DFT results

monoclinic ZrPtS₂Se₂ [C2/m]
functional: PBE+D3(BJ)
mass per unit volume: 6.707 g/cm³
mean distance to the closest neighbouring atom: 2.493 Å
lattice parameter along the a axis: 12.29 Å
b: 3.682 Å
length of lattice vector c: 5.944 Å
conventional-cell β: 110.7 degrees

orthorhombic Ag₂Se [Cmce]
functional: LDA
mass per unit volume: 8.653 g/cm³
mean distance to the closest neighbouring atom: 2.637 Å
lattice parameter along the a axis: 4.675 Å
b: 7.518 Å
length of lattice vector c: 6.436 Å
smallest separation between any silver atom and another atom: 2.637 Å
experiment: Ag2Se (P212121): density = 8.216 g/cm³ (288 K)

cubic Mo₆PtAl [Pm-3], uniaxial strain ε = +1% along [001]
functional: PBEsol
mass per unit volume: 10.91 g/cm³
mean distance to the closest neighbouring atom: 2.516 Å
min. Mo–1NN distance: 2.422 Å
maximum distance from Mo to its first-shell neighbors: 3.046 Å
average transverse strain: -0.214 %

zinc-blende PbTe
functional: PBE
mass per unit volume: 5.636 g/cm³
mean distance to the closest neighbouring atom: 3.176 Å
lattice parameter along the a axis: 7.335 Å
average nearest-neighbor distance at the 4-coordinate Pb site: 3.176 Å
experiment: PbTe (Fm-3m): density = 8.16 g/cm³ (300 K)

cubic Tl₂AgTiF₆ [Fm-3m]
functional: PBE
remark: doubtful: the cells may be in different spin or electronic states, so their differences needn't come from the stated change
mass per unit volume: 6.011 g/cm³
mean distance to the closest neighbouring atom: 2.248 Å
lattice parameter along the a axis: 9.085 Å
average nearest-neighbor distance at the 12-coordinate Tl site: 3.232 Å

monoclinic TiPdNi₂Si₄ [Pm]
functional: PBEsol
mass per unit volume: 6.035 g/cm³
mean distance to the closest neighbouring atom: 2.373 Å
lattice parameter along the a axis: 5.702 Å
b: 2.939 Å
length of lattice vector c: 6.306 Å
conventional-cell β: 90.83 degrees

rhombohedral CSi₇ [R3]
functional: PBEsol
mass per unit volume: 2.783 g/cm³
mean distance to the closest neighbouring atom: 2.078 Å
lattice parameter along the a axis: 8.751 Å
length of lattice vector c: 5.630 Å
average nearest-neighbor distance at the 4-coordinate C site: 1.962 Å

trigonal Ga₂AlSb₃ [P3m1]
functional: PBEsol
mass per unit volume: 5.103 g/cm³
mean distance to the closest neighbouring atom: 2.651 Å
lattice parameter along the a axis: 4.337 Å
length of lattice vector c: 10.62 Å
average nearest-neighbor distance at the 4-coordinate Sb site: 2.656 Å